Computed values

At the r²SCAN level, beta-AlLiSiO4 (P6222, No. 180) shows a density ρ of 2.34 g/cm^3, an energy relative to competing phases of 37 meV atom⁻¹ and an atomization energy per atom of 6.03 eV/atom. In the lab, AlLiSiO4 (eucryptite) shows a density of 2.67 g/cm³ (specific gravity).
According to r2SCAN+rVV10, CuAcO2 (R-3m, No. 166) has a density ρ of 6.84 g/cm^3 and an atomization energy per atom of 5.88 eV/atom.
At the GGA-PBE level, GdLiRb2Cl6 (Fm-3m, No. 225) shows a formation energy of -2.14 eV/atom.
According to r2SCAN+rVV10, TiAg3LiSe4 (P-43m, No. 215) has a density ρ of 5.14 g/cm^3 and an atomization energy per atom of 3.66 eV/atom.
At the r²SCAN level, LuB (Fm-3m, No. 225) (nonmagnetic calculation) shows a V/N of 17.0 Å³ per atom.
According to r2SCAN+rVV10, TiOSe (P4/nmm) has a density ρ of 5.23 g/cm^3, an energy relative to competing phases of 141 meV atom⁻¹ and an atomization energy per atom of 5.69 eV/atom.
At the r²SCAN level, LiBeSO4F (P21, No. 4) shows a density ρ of 2.34 g/cm^3 and an atomization energy per atom of 4.84 eV/atom.
At the r2SCAN, from the Fermi surface level, PtMgSi (Pnma, No. 62) shows a mean free-carrier plasma frequency ωpl of 4.77 eV.
According to an optimally tuned hybrid with spin-orbit coupling, Ba5Bi2O9Cl2 (R32) has a calculated Eg of 2.59 eV.
According to GGA-PBE, kagome FeSn (P6/mmm) has a density ρ of 8.04 g/cm^3, an energy relative to competing phases of 4 meV atom⁻¹, an atomization energy per atom of 4.04 eV/atom and a DOS(EF) of 0.90 per eV per atom.
According to r2SCAN+U+rVV10, CrMn2Br6 (Pnnm, No. 58) has a calculated minimum direct band gap of 1.25 eV.
According to r²SCAN, MnRbP (P4/nmm, No. 129) has a calculated Eg of 1.22 eV.